Relaxed structures from a DFT study of these cases:
- H2O adsorbed on a full inhibitor layer of butylphosphonic acid (bound by BuPO3H2 → PC4H10O3* + ½ H2; 5.2 per nm²) on bare cubic TaN(100), distorted
- the reaction C4H10O3P* + H2O → BuPO3H2 + OH* at a full inhibitor layer of butylphosphonic acid (bound by BuPO3H2 → PC4H10O3* + ½ H2; 5.2 per nm²) on bare cubic TaN(100), distorted

They can include metastable forms and reference structures, such as a clean host or a free molecule. Learned potentials proposed many of the starting structures, and made any amorphous part.

A slab (C32H80N48O24P8Ta48), relaxed in r2SCAN+rVV10 with the first 32 atoms held:
240
Lattice="12.4087 0 0 0 12.4087 0 0 0 30" pbc="T T F"
N 0 0 6
N 3.102 0 6
N 6.204 0 6
N 9.306 0 6
Ta 1.551 1.551 6
Ta 4.653 1.551 6
Ta 7.755 1.551 6
Ta 10.858 1.551 6
N 0 3.102 6
N 3.102 3.102 6
N 6.204 3.102 6
N 9.306 3.102 6
Ta 1.551 4.653 6
Ta 4.653 4.653 6
Ta 7.755 4.653 6
Ta 10.858 4.653 6
N 0 6.204 6
N 3.102 6.204 6
N 6.204 6.204 6
N 9.306 6.204 6
Ta 1.551 7.755 6
Ta 4.653 7.755 6
Ta 7.755 7.755 6
Ta 10.858 7.755 6
N 0 9.306 6
N 3.102 9.306 6
N 6.204 9.306 6
N 9.306 9.306 6
Ta 1.551 10.858 6
Ta 4.653 10.858 6
Ta 7.755 10.858 6
Ta 10.858 10.858 6
N 4.708 1.357 8.093
N 10.927 1.358 8.063
N 1.529 1.732 8.087
N 7.725 1.747 8.074
N 1.612 4.463 8.075
N 7.812 4.461 8.062
N 4.595 4.843 8.056
N 10.794 4.839 8.078
N 4.677 7.553 8.066
N 10.867 7.571 8.082
N 1.491 7.939 8.062
N 7.718 7.947 8.082
Ta 5.998 9.303 8.134
N 1.574 10.661 8.07
N 7.763 10.68 8.086
N 4.651 11.034 8.094
N 10.837 11.048 8.065
Ta 6.411 12.405 8.147
Ta 2.958 0.003 8.239
Ta 9.167 0.024 8.242
Ta 3.3 3.067 8.17
Ta 6.043 3.129 8.198
Ta 9.488 3.062 8.176
Ta 12.244 3.131 8.186
Ta 0.158 6.176 8.193
Ta 2.918 6.237 8.192
Ta 6.368 6.181 8.196
Ta 9.11 6.232 8.182
Ta 3.253 9.281 8.204
Ta 9.459 9.304 8.245
Ta 12.215 9.318 8.168
Ta 0.196 12.385 8.164
Ta 1.618 1.534 10.264
Ta 4.652 1.539 10.279
Ta 7.856 1.488 10.279
Ta 10.799 1.602 10.269
N 9.263 3.198 10.345
Ta 4.728 4.628 10.257
Ta 1.467 4.661 10.25
Ta 7.632 4.677 10.263
Ta 10.927 4.663 10.259
Ta 1.569 7.738 10.282
Ta 7.71 7.75 10.272
Ta 10.833 7.739 10.269
Ta 4.589 7.78 10.271
N 6.178 9.351 10.306
Ta 10.881 10.821 10.264
Ta 1.598 10.9 10.277
Ta 4.568 10.854 10.283
Ta 7.861 10.862 10.27
N 6.238 12.365 10.339
N 12.401 0.044 10.354
N 0.008 3.047 10.404
N 6.254 2.99 10.404
N 3.113 3.127 10.362
N 3.116 6.129 10.379
N 9.269 6.177 10.383
N 0.003 6.253 10.416
N 6.134 6.286 10.402
N 0.033 9.281 10.358
N 3.045 9.319 10.419
N 3.117 0.027 10.479
N 9.313 9.258 10.48
N 9.409 12.372 10.481
O 4.866 4.618 12.336
O 10.909 4.882 12.346
O 4.367 7.745 12.348
O 4.74 1.256 12.445
O 8.062 1.539 12.35
O 10.606 1.746 12.412
O 1.598 1.809 12.412
O 1.562 4.405 12.392
O 7.423 4.683 12.409
O 10.832 7.456 12.425
O 1.783 7.791 12.382
O 7.555 8.013 12.37
O 7.727 10.585 12.389
O 1.363 10.829 12.371
O 11.195 10.907 12.375
O 4.628 11.071 12.381
H 8.502 5.595 13.144
H 9.98 8.581 13.115
P 9.32 1.396 13.194
P 1.377 3.113 13.198
P 6.111 4.476 13.195
H 2.556 5.475 13.185
P 10.623 6.121 13.179
P 3.083 7.565 13.154
P 7.916 9.262 13.163
P 0.092 11.036 13.18
H 9.969 11.73 13.224
H 6.993 11.768 13.233
P 4.907 12.327 13.196
H 0.663 0.688 13.274
H 5.705 2.363 13.289
H 11.665 2.649 13.253
O 9.166 6.039 13.749
O 9.389 9.164 13.678
O 2.983 6.132 13.798
O 6.349 12.266 13.809
O 9.459 12.361 13.796
O 0.187 0.044 13.862
O 12.369 3.032 13.856
O 6.069 3.069 13.889
H 3.438 3.545 14.241
H 6.508 6.553 14.158
H 0.419 8.97 14.203
H 9.364 3.457 14.292
H 2.891 0.225 14.422
H 0.18 6.529 14.428
H 2.635 9.512 14.406
H 4.291 8.974 14.549
H 6.059 9.91 14.471
C 12.344 9.89 14.547
C 9.151 2.437 14.633
C 2.475 3.172 14.604
C 6.091 5.626 14.561
C 3.256 8.632 14.589
H 11.276 9.675 14.605
C 11.603 6.122 14.677
C 6.99 9.386 14.696
C 3.901 12.301 14.682
H 5.036 5.813 14.774
H 2.631 2.137 14.905
H 8.088 2.413 14.886
H 11.747 5.065 14.921
H 3.814 11.242 14.944
H 6.73 8.372 15.004
H 1.611 4.957 15.5
H 8.084 11.091 15.452
H 4.676 1.7 15.616
H 11.058 1.962 15.555
H 7.848 4.877 15.59
H 10.855 7.919 15.64
C 10.007 2.061 15.841
C 1.972 3.973 15.807
C 6.82 5.165 15.824
C 7.771 10.103 15.802
H 1.352 10.938 15.827
C 4.507 0.649 15.868
C 10.958 6.853 15.859
C 2.971 7.998 15.947
C 0.428 10.357 15.918
H 9.939 6.479 16
H 3.496 7.042 16.027
H 1.907 7.756 16.029
H 8.691 9.544 16.003
H 5.499 0.236 16.067
H 11.543 12.065 16.09
H 9.692 1.081 16.213
H 1.118 3.446 16.247
H 6.325 4.27 16.216
H 10.158 4.081 16.549
H 3.806 4.865 16.474
H 7.46 7.084 16.546
H 0.673 9.475 16.52
C 11.798 11.178 16.672
H 10.876 10.589 16.751
C 9.875 3.099 16.948
C 3.067 4.15 16.853
C 6.84 6.251 16.895
H 6.037 10.757 16.902
H 2.725 1.106 17.004
H 3.601 3.206 16.979
H 5.826 6.655 17.024
H 0.369 6.975 17.005
H 4.479 9.081 17.006
H 2.92 9.875 16.993
C 3.655 0.537 17.128
C 3.403 8.9 17.095
C 6.988 10.248 17.1
H 8.822 3.184 17.237
C 11.737 6.671 17.155
H 3.348 11.903 17.262
H 11.773 5.605 17.411
H 6.729 9.255 17.486
H 8.002 12.032 17.797
H 11.775 2.67 17.901
H 0.749 12.226 17.996
H 8.392 5.383 18.134
H 1.975 5.549 18.102
H 11.146 8.538 18.082
C 7.778 11.02 18.148
C 12.283 11.574 18.059
C 10.72 2.775 18.171
C 2.524 4.61 18.198
C 7.369 5.752 18.232
H 4.775 2.018 18.265
C 11.134 7.467 18.304
C 4.4 0.997 18.375
H 8.731 10.527 18.358
H 10.094 7.179 18.477
C 3.092 8.32 18.466
H 5.264 0.355 18.56
H 10.403 1.834 18.625
H 1.837 3.867 18.61
H 6.757 4.929 18.613
H 3.597 7.363 18.613
H 2.018 8.147 18.586
H 0.162 10.693 18.642
H 11.512 12.106 18.619
H 10.645 3.555 18.932
H 3.325 4.764 18.925
H 7.37 6.544 18.984
H 7.232 11.104 19.09
H 11.682 7.313 19.236
H 3.762 0.969 19.26
H 3.41 8.993 19.265

A slab (C32H82N48O25P8Ta48), relaxed in r2SCAN+rVV10 with the first 32 atoms held:
243
Lattice="12.4087 0 0 0 12.4087 0 0 0 30" pbc="T T F"
N 0 0 6
N 3.102 0 6
N 6.204 0 6
N 9.306 0 6
Ta 1.551 1.551 6
Ta 4.653 1.551 6
Ta 7.755 1.551 6
Ta 10.858 1.551 6
N 0 3.102 6
N 3.102 3.102 6
N 6.204 3.102 6
N 9.306 3.102 6
Ta 1.551 4.653 6
Ta 4.653 4.653 6
Ta 7.755 4.653 6
Ta 10.858 4.653 6
N 0 6.204 6
N 3.102 6.204 6
N 6.204 6.204 6
N 9.306 6.204 6
Ta 1.551 7.755 6
Ta 4.653 7.755 6
Ta 7.755 7.755 6
Ta 10.858 7.755 6
N 0 9.306 6
N 3.102 9.306 6
N 6.204 9.306 6
N 9.306 9.306 6
Ta 1.551 10.858 6
Ta 4.653 10.858 6
Ta 7.755 10.858 6
Ta 10.858 10.858 6
Ta 2.884 -0.001 8.143
N 4.645 1.357 8.1
N 11.019 1.435 8.063
N 7.596 1.656 8.062
N 1.56 1.751 8.084
Ta 3.327 3.102 8.139
N 1.603 4.478 8.074
N 7.774 4.457 8.084
N 10.797 4.719 8.093
N 4.627 4.874 8.058
Ta 9.126 6.204 8.117
N 4.691 7.572 8.073
N 10.863 7.575 8.103
N 1.513 7.937 8.083
N 7.752 7.941 8.105
Ta 3.295 9.288 8.145
Ta 9.487 9.313 8.126
N 1.576 10.637 8.067
N 7.806 10.8 8.089
N 4.604 11.032 8.082
N 10.85 11.054 8.089
Ta 9.238 0.144 8.175
Ta 9.378 2.95 8.155
Ta 6.008 3.119 8.195
Ta 0.156 6.173 8.2
Ta 2.908 6.225 8.15
Ta 6.046 9.339 8.181
Ta 0.204 12.392 8.191
Ta 6.352 6.197 8.28
Ta 12.267 9.314 8.295
Ta 12.338 3.13 8.355
Ta 6.263 12.385 8.371
N 3.071 0.016 10.321
Ta 4.739 1.479 10.309
Ta 7.781 1.497 10.298
Ta 1.509 1.606 10.274
Ta 10.862 1.632 10.291
N 3.142 3.088 10.31
N 9.244 3.181 10.33
Ta 1.456 4.6 10.276
Ta 10.905 4.604 10.29
Ta 4.721 4.678 10.267
Ta 7.635 4.738 10.28
N 3.085 6.155 10.334
N 9.293 6.219 10.322
Ta 7.666 7.699 10.285
Ta 1.532 7.771 10.284
Ta 4.65 7.761 10.272
Ta 10.913 7.805 10.278
N 9.311 9.293 10.337
N 3.112 9.361 10.318
Ta 1.491 10.813 10.286
Ta 10.987 10.794 10.289
Ta 4.738 10.93 10.303
Ta 7.722 10.897 10.289
N 12.386 0.055 10.403
N 6.25 3.056 10.41
N 12.404 6.212 10.419
N 6.198 9.316 10.389
N 9.39 12.347 10.371
N 6.122 6.262 10.518
N 0.051 9.247 10.549
N 6.271 0.011 10.622
N 12.388 3.086 10.606
O 4.38 7.75 12.343
O 8.074 1.538 12.357
O 10.615 1.73 12.421
O 1.631 1.808 12.435
O 1.629 4.402 12.414
O 4.849 4.609 12.354
O 7.419 4.69 12.441
O 10.859 4.892 12.363
O 10.831 7.468 12.433
O 1.807 7.828 12.376
O 7.613 8.01 12.381
O 7.745 10.582 12.392
O 1.376 10.854 12.394
O 11.211 10.937 12.412
O 4.569 11.088 12.403
O 4.665 1.267 12.488
H 10.014 8.603 13.134
P 9.327 1.397 13.204
H 11.688 2.662 13.25
P 1.408 3.113 13.22
P 6.097 4.478 13.213
H 2.572 5.48 13.188
H 8.481 5.621 13.183
P 10.602 6.14 13.192
P 3.099 7.578 13.15
P 7.95 9.266 13.171
P 0.112 11.061 13.216
H 9.981 11.737 13.249
H 6.971 11.792 13.226
P 4.87 12.335 13.226
H 0.702 0.703 13.304
H 5.657 2.372 13.314
O 9.423 9.192 13.691
O 9.149 6.076 13.775
O 2.985 6.151 13.799
O 6.327 12.276 13.808
O 9.457 12.366 13.812
O 0.217 0.068 13.896
O 6.059 3.067 13.902
O 12.386 3.054 13.851
H 6.47 6.557 14.19
H 0.455 9 14.248
H 3.453 3.529 14.292
H 9.375 3.467 14.286
H 0.173 6.529 14.429
H 2.709 9.546 14.387
H 2.883 0.207 14.502
H 6.071 9.882 14.458
C 9.159 2.45 14.634
C 2.482 3.168 14.644
C 6.068 5.62 14.587
C 3.282 8.638 14.591
H 4.333 8.93 14.586
H 11.301 9.688 14.635
C 12.366 9.915 14.585
C 11.594 6.13 14.684
C 7.014 9.387 14.697
C 3.903 12.295 14.736
H 5.012 5.793 14.808
H 8.095 2.43 14.885
H 11.731 5.072 14.926
H 2.624 2.133 14.954
H 6.783 8.369 15.018
H 3.838 11.235 14.999
H 1.622 4.967 15.512
H 8.03 11.141 15.452
H 11.064 1.983 15.562
H 7.843 4.889 15.596
H 4.689 1.701 15.65
H 10.874 7.933 15.656
C 10.012 2.079 15.846
C 1.968 3.983 15.833
C 6.812 5.158 15.841
C 7.767 10.139 15.8
C 4.528 0.649 15.908
C 10.962 6.865 15.871
C 2.92 8.021 15.939
H 1.358 10.973 15.874
H 9.938 6.505 16.013
H 3.399 7.043 16.042
H 1.844 7.829 15.981
H 8.712 9.623 15.996
C 0.433 10.392 15.958
H 5.525 0.241 16.092
H 11.547 12.102 16.11
H 9.698 1.1 16.219
H 6.334 4.249 16.224
H 1.102 3.468 16.264
H 10.154 4.102 16.549
H 3.803 4.861 16.52
H 7.413 7.083 16.579
H 0.669 9.514 16.569
C 11.796 11.217 16.698
H 10.873 10.629 16.771
C 9.873 3.12 16.949
C 3.051 4.155 16.893
C 6.825 6.227 16.928
H 2.955 9.921 16.941
H 6.009 10.702 16.911
H 3.576 3.207 17.03
H 0.379 6.945 17.008
H 2.76 1.099 17.066
H 5.803 6.6 17.085
C 3.341 8.912 17.101
H 4.434 9.003 17.086
C 6.983 10.235 17.101
C 3.698 0.541 17.183
H 8.818 3.202 17.233
C 11.741 6.666 17.164
H 3.404 11.906 17.333
H 11.754 5.599 17.419
H 6.781 9.224 17.472
H 7.913 12.052 17.829
H 11.767 2.694 17.915
H 0.739 12.265 18.031
H 8.432 5.396 18.119
H 1.944 5.561 18.12
H 11.195 8.545 18.096
C 12.269 11.616 18.088
C 10.711 2.801 18.178
C 2.497 4.626 18.228
C 7.399 5.728 18.247
C 7.74 11.023 18.161
H 4.824 2.045 18.283
C 11.159 7.474 18.316
C 4.458 1.023 18.413
H 8.716 10.569 18.353
H 10.113 7.212 18.491
H 1.78 8.28 18.467
C 2.867 8.402 18.455
H 5.329 0.389 18.596
H 10.39 1.863 18.636
H 1.807 3.885 18.643
H 6.826 4.876 18.624
H 11.495 12.153 18.638
H 3.305 7.428 18.689
H 0.138 10.737 18.677
H 10.631 3.585 18.935
H 3.292 4.786 18.96
H 7.381 6.513 19.005
H 7.199 11.05 19.107
H 11.705 7.304 19.246
H 5.365 8.771 19.186
H 3.833 1.004 19.307
H 3.119 9.098 19.259
O 5.962 8.62 19.924
H 5.426 8.144 20.564

A slab (C32H82N48O25P8Ta48), relaxed in r2SCAN+rVV10 with the first 32 atoms held:
243
Lattice="12.4087 0 0 0 12.4087 0 0 0 30" pbc="T T F"
N 0 0 6
N 3.102 0 6
N 6.204 0 6
N 9.306 0 6
Ta 1.551 1.551 6
Ta 4.653 1.551 6
Ta 7.755 1.551 6
Ta 10.858 1.551 6
N 0 3.102 6
N 3.102 3.102 6
N 6.204 3.102 6
N 9.306 3.102 6
Ta 1.551 4.653 6
Ta 4.653 4.653 6
Ta 7.755 4.653 6
Ta 10.858 4.653 6
N 0 6.204 6
N 3.102 6.204 6
N 6.204 6.204 6
N 9.306 6.204 6
Ta 1.551 7.755 6
Ta 4.653 7.755 6
Ta 7.755 7.755 6
Ta 10.858 7.755 6
N 0 9.306 6
N 3.102 9.306 6
N 6.204 9.306 6
N 9.306 9.306 6
Ta 1.551 10.858 6
Ta 4.653 10.858 6
Ta 7.755 10.858 6
Ta 10.858 10.858 6
Ta 2.879 0.001 8.143
N 4.639 1.358 8.098
N 11.017 1.439 8.061
N 7.588 1.655 8.062
N 1.555 1.752 8.085
Ta 3.321 3.103 8.14
N 1.598 4.48 8.077
N 7.767 4.457 8.086
N 10.793 4.718 8.092
N 4.621 4.875 8.06
Ta 9.12 6.204 8.115
N 4.686 7.573 8.071
N 10.857 7.577 8.099
N 1.507 7.938 8.083
N 7.747 7.942 8.103
Ta 3.289 9.289 8.145
Ta 9.481 9.316 8.125
N 1.572 10.638 8.066
N 7.8 10.804 8.089
N 4.598 11.033 8.084
N 10.844 11.056 8.089
Ta 9.235 0.149 8.174
Ta 9.371 2.95 8.156
Ta 6.003 3.12 8.198
Ta 0.152 6.174 8.199
Ta 2.903 6.226 8.15
Ta 6.039 9.34 8.18
Ta 0.199 12.393 8.188
Ta 6.346 6.197 8.281
Ta 12.261 9.316 8.294
Ta 12.335 3.133 8.358
Ta 6.255 12.386 8.374
N 3.06 0.019 10.321
Ta 4.728 1.481 10.31
Ta 7.77 1.5 10.299
Ta 1.497 1.61 10.277
Ta 10.852 1.631 10.288
N 3.131 3.09 10.312
N 9.232 3.183 10.331
Ta 1.447 4.6 10.281
Ta 10.893 4.607 10.288
Ta 4.71 4.681 10.271
Ta 7.622 4.739 10.285
N 3.075 6.157 10.335
N 9.282 6.222 10.32
Ta 7.656 7.699 10.283
Ta 1.522 7.771 10.284
Ta 4.64 7.767 10.27
Ta 10.904 7.809 10.274
N 9.3 9.295 10.335
N 3.101 9.364 10.318
Ta 1.483 10.818 10.283
Ta 10.976 10.795 10.287
Ta 4.727 10.934 10.307
Ta 7.71 10.898 10.287
N 12.376 0.056 10.399
N 6.238 3.058 10.417
N 12.393 6.214 10.417
N 6.186 9.318 10.388
N 9.378 12.348 10.369
N 6.108 6.265 10.517
N 0.043 9.251 10.547
N 6.26 0.013 10.624
N 12.373 3.089 10.61
O 4.373 7.76 12.34
O 8.064 1.538 12.356
O 10.603 1.718 12.416
O 1.61 1.806 12.44
O 1.624 4.399 12.425
O 4.829 4.622 12.362
O 7.397 4.705 12.45
O 10.843 4.904 12.358
O 10.82 7.482 12.422
O 1.799 7.819 12.377
O 7.595 8.004 12.376
O 7.729 10.574 12.391
O 1.363 10.857 12.387
O 11.198 10.939 12.411
O 4.548 11.094 12.41
O 4.648 1.27 12.489
H 9.991 8.607 13.127
P 9.315 1.392 13.203
H 11.651 2.65 13.22
P 1.372 3.11 13.222
P 6.076 4.476 13.219
H 2.593 5.48 13.208
H 8.467 5.645 13.179
P 10.592 6.155 13.182
P 3.095 7.583 13.151
P 7.927 9.257 13.17
P 0.101 11.055 13.213
H 6.965 11.775 13.203
P 4.867 12.34 13.229
H 0.691 0.696 13.313
H 5.625 2.368 13.294
H 9.968 11.733 13.255
O 9.398 9.186 13.694
O 12.338 3.059 13.824
O 9.141 6.097 13.767
O 2.996 6.161 13.813
O 6.333 12.277 13.785
O 9.443 12.363 13.817
O 0.207 0.058 13.903
O 6.041 3.055 13.884
H 6.403 6.544 14.245
H 9.377 3.466 14.253
H 0.59 9.041 14.283
H 2.782 9.601 14.318
H 3.403 3.44 14.368
H 0.16 6.575 14.412
H 6.049 9.89 14.448
H 11.344 9.543 14.54
H 2.902 0.179 14.561
C 9.15 2.459 14.621
C 6.067 5.577 14.631
C 3.273 8.659 14.577
H 4.342 8.874 14.624
C 12.375 9.891 14.57
C 2.397 3.143 14.682
C 11.591 6.151 14.668
C 6.981 9.375 14.689
C 3.94 12.308 14.766
H 8.084 2.451 14.861
H 11.753 5.094 14.897
H 5.023 5.689 14.932
H 2.46 2.107 15.022
H 6.728 8.359 15.003
H 3.926 11.252 15.053
H 7.924 4.785 15.39
H 8.084 11.078 15.437
H 1.697 5.036 15.485
H 11.038 1.978 15.579
H 4.586 1.776 15.663
H 10.824 7.924 15.664
C 1.878 4.015 15.828
C 6.95 5.078 15.782
C 7.745 10.103 15.799
C 4.578 0.708 15.901
C 9.988 2.115 15.852
C 10.944 6.855 15.864
H 1.72 7.964 15.908
C 2.803 8.111 15.921
H 11.184 11.969 15.934
H 5.629 0.42 15.984
H 9.932 6.465 16.002
H 8.65 9.531 16.028
C 0.269 10.423 15.972
H 1.14 11.086 15.957
H 3.233 7.119 16.088
H 0.917 3.618 16.17
H 6.499 4.173 16.204
H 9.644 1.161 16.264
H 10.175 4.162 16.467
H 7.647 6.996 16.47
H 3.802 4.5 16.644
H 0.526 9.579 16.619
H 10.644 10.463 16.637
C 11.494 11.153 16.589
H 2.791 10.041 16.849
C 9.875 3.206 16.912
C 7.173 6.102 16.891
H 6.016 10.83 16.856
C 2.867 4.038 16.985
H 0.348 7.001 17.014
H 5.185 6.971 16.983
C 3.189 9.047 17.061
H 4.28 9.157 17.074
C 6.94 10.282 17.077
C 3.898 0.478 17.246
H 2.867 0.855 17.216
H 8.824 3.324 17.198
C 11.728 6.659 17.153
H 3.117 3.011 17.257
H 11.8 5.588 17.374
H 3.815 11.81 17.427
H 6.637 9.303 17.465
H 7.899 5.684 17.597
C 5.907 6.486 17.644
H 8.028 12.018 17.785
H 0.193 0.027 17.941
H 11.766 2.778 17.885
H 2.074 5.8 17.967
C 11.812 11.68 17.98
C 10.715 2.926 18.149
H 5.424 5.6 18.067
H 11.055 8.469 18.141
C 7.741 11.023 18.139
H 4.837 2.18 18.223
C 2.336 4.769 18.208
C 11.094 7.392 18.327
C 4.674 1.113 18.393
H 1.617 8.403 18.417
C 2.694 8.591 18.426
H 8.661 10.48 18.373
H 10.937 12.136 18.446
H 5.655 0.644 18.492
H 10.067 7.053 18.491
H 6.125 7.174 18.462
H 1.435 4.283 18.592
H 12.156 10.875 18.637
H 10.376 2.02 18.657
H 3.18 7.663 18.74
H 10.662 3.75 18.865
H 3.073 4.789 19.015
H 7.175 11.127 19.065
H 2.87 9.355 19.189
H 4.152 1.001 19.345
H 11.65 7.231 19.253
H 4.887 9.002 19.539
O 5.644 9.216 20.092
H 5.392 8.906 20.966

A slab (C32H80N48O24P8Ta48), relaxed in r2SCAN+rVV10 with the first 32 atoms held:
240
Lattice="12.4087 0 0 0 12.4087 0 0 0 30" pbc="T T F"
N 0 0 6
N 3.102 0 6
N 6.204 0 6
N 9.306 0 6
Ta 1.551 1.551 6
Ta 4.653 1.551 6
Ta 7.755 1.551 6
Ta 10.858 1.551 6
N 0 3.102 6
N 3.102 3.102 6
N 6.204 3.102 6
N 9.306 3.102 6
Ta 1.551 4.653 6
Ta 4.653 4.653 6
Ta 7.755 4.653 6
Ta 10.858 4.653 6
N 0 6.204 6
N 3.102 6.204 6
N 6.204 6.204 6
N 9.306 6.204 6
Ta 1.551 7.755 6
Ta 4.653 7.755 6
Ta 7.755 7.755 6
Ta 10.858 7.755 6
N 0 9.306 6
N 3.102 9.306 6
N 6.204 9.306 6
N 9.306 9.306 6
Ta 1.551 10.858 6
Ta 4.653 10.858 6
Ta 7.755 10.858 6
Ta 10.858 10.858 6
Ta 2.89 0 8.144
N 4.65 1.359 8.101
N 11.017 1.426 8.063
N 1.562 1.748 8.083
N 7.607 1.664 8.062
Ta 3.328 3.101 8.14
N 1.601 4.474 8.075
N 7.778 4.458 8.084
N 10.802 4.724 8.093
N 4.629 4.873 8.058
Ta 2.909 6.22 8.149
Ta 9.128 6.205 8.117
N 4.689 7.571 8.075
N 10.867 7.575 8.102
N 1.521 7.937 8.083
N 7.756 7.942 8.104
Ta 3.302 9.292 8.144
Ta 9.491 9.312 8.126
N 1.581 10.638 8.068
N 7.807 10.794 8.09
N 4.614 11.036 8.082
N 10.853 11.051 8.089
Ta 9.236 0.137 8.174
Ta 9.389 2.957 8.153
Ta 6.013 3.12 8.198
Ta 0.159 6.173 8.201
Ta 6.049 9.338 8.183
Ta 0.206 12.391 8.194
Ta 6.353 6.198 8.28
Ta 12.273 9.313 8.294
Ta 12.335 3.125 8.351
Ta 6.274 12.39 8.368
N 3.079 0.016 10.322
Ta 4.746 1.481 10.309
Ta 7.789 1.497 10.297
Ta 1.516 1.604 10.275
Ta 10.869 1.632 10.29
N 3.148 3.087 10.312
N 9.252 3.182 10.329
Ta 1.464 4.602 10.275
Ta 10.913 4.605 10.289
Ta 4.726 4.675 10.268
Ta 7.642 4.737 10.28
N 3.091 6.156 10.331
N 9.299 6.219 10.321
Ta 7.67 7.699 10.285
Ta 1.535 7.77 10.284
Ta 4.658 7.761 10.272
Ta 10.919 7.804 10.278
N 9.317 9.293 10.338
N 3.119 9.36 10.316
Ta 1.498 10.817 10.287
Ta 10.994 10.795 10.29
Ta 4.743 10.929 10.302
Ta 7.728 10.896 10.289
N 12.392 0.055 10.406
N 6.257 3.056 10.412
N 0.002 6.213 10.42
N 6.204 9.315 10.39
N 9.397 12.346 10.37
N 6.127 6.26 10.52
N 0.059 9.249 10.548
N 6.278 0.011 10.619
N 12.397 3.086 10.604
O 4.386 7.748 12.339
O 8.079 1.539 12.357
O 10.621 1.729 12.419
O 1.636 1.808 12.437
O 1.638 4.402 12.415
O 4.855 4.605 12.356
O 7.427 4.688 12.44
O 10.864 4.892 12.363
O 10.835 7.467 12.43
O 1.812 7.828 12.372
O 7.616 8.008 12.385
O 7.746 10.578 12.395
O 1.381 10.854 12.396
O 11.217 10.935 12.412
O 4.576 11.088 12.402
O 4.674 1.267 12.487
P 3.104 7.585 13.148
H 10.021 8.602 13.129
P 9.332 1.394 13.201
H 11.69 2.664 13.243
P 1.411 3.114 13.22
P 6.106 4.474 13.211
H 2.581 5.486 13.192
H 8.488 5.62 13.185
P 10.608 6.139 13.191
P 7.955 9.263 13.174
P 0.117 11.059 13.219
H 9.99 11.734 13.243
H 6.977 11.786 13.224
P 4.878 12.335 13.225
H 0.706 0.702 13.309
H 5.668 2.368 13.316
O 9.429 9.191 13.687
O 12.386 3.057 13.845
O 9.156 6.075 13.777
O 2.991 6.16 13.802
O 6.335 12.274 13.807
O 9.462 12.361 13.806
O 0.221 0.066 13.901
O 6.07 3.064 13.903
H 6.477 6.555 14.184
H 0.42 8.985 14.234
H 3.455 3.51 14.307
H 9.39 3.459 14.293
H 0.178 6.548 14.423
H 2.644 9.526 14.408
H 2.893 0.21 14.503
H 4.311 9.021 14.517
H 6.099 9.91 14.486
C 9.173 2.441 14.636
C 6.079 5.618 14.583
C 3.284 8.658 14.578
C 12.365 9.913 14.586
C 2.475 3.167 14.652
C 11.604 6.136 14.679
C 7.03 9.386 14.709
H 11.295 9.716 14.655
C 3.913 12.299 14.736
H 5.023 5.788 14.807
H 8.111 2.423 14.895
H 11.755 5.08 14.92
H 2.596 2.132 14.975
H 6.772 8.372 15.021
H 3.848 11.241 15.005
H 11.083 1.946 15.539
H 1.648 4.994 15.494
H 8.127 11.093 15.455
H 4.675 1.717 15.646
H 7.852 4.874 15.59
H 10.833 7.925 15.639
C 10.036 2.058 15.837
C 1.961 4.002 15.827
C 6.827 5.161 15.837
C 7.814 10.108 15.811
C 4.542 0.661 15.901
C 10.964 6.864 15.866
C 3.038 8.017 15.942
H 1.405 10.931 15.855
H 9.956 6.468 16.027
H 3.582 7.071 16.01
H 1.981 7.755 16.044
H 8.734 9.549 16.012
C 0.473 10.365 15.954
H 5.551 0.273 16.064
H 9.714 1.08 16.211
H 1.074 3.514 16.246
H 6.339 4.264 16.235
H 11.637 12.105 16.164
H 10.232 4.072 16.55
H 3.821 4.809 16.532
H 0.711 9.475 16.547
H 7.476 7.079 16.55
C 11.868 11.199 16.727
H 10.929 10.636 16.797
C 9.931 3.095 16.947
C 3.027 4.151 16.906
C 6.859 6.247 16.907
H 6.093 10.784 16.918
H 5.848 6.652 17.047
H 0.388 7.044 16.98
H 4.545 9.132 16.966
H 2.969 9.889 16.994
H 2.786 1.058 17.094
H 3.498 3.182 17.081
C 3.476 8.925 17.081
C 7.037 10.262 17.111
C 3.741 0.528 17.191
H 8.88 3.2 17.241
C 11.768 6.711 17.15
H 3.482 11.884 17.347
H 11.839 5.648 17.41
H 6.767 9.272 17.499
H 8.082 12.03 17.803
H 11.824 2.612 17.887
H 8.425 5.38 18.13
H 1.994 5.659 18.073
H 11.131 8.564 18.074
C 12.368 11.551 18.12
H 0.86 12.168 18.069
C 10.774 2.747 18.164
C 2.469 4.688 18.215
C 7.403 5.749 18.239
C 7.842 11.023 18.157
H 4.842 2.066 18.268
C 11.161 7.495 18.305
C 4.513 1.033 18.404
H 8.787 10.515 18.366
H 10.135 7.173 18.501
C 3.213 8.338 18.459
H 5.408 0.427 18.564
H 10.434 1.814 18.619
H 1.715 4.008 18.621
H 6.796 4.926 18.626
H 3.738 7.389 18.59
H 2.146 8.147 18.608
H 0.212 10.649 18.687
H 11.62 12.104 18.69
H 10.726 3.527 18.927
H 3.251 4.805 18.969
H 7.412 6.542 18.99
H 7.299 11.117 19.099
H 11.733 7.368 19.226
H 3.542 9.015 19.25
H 3.911 0.991 19.313
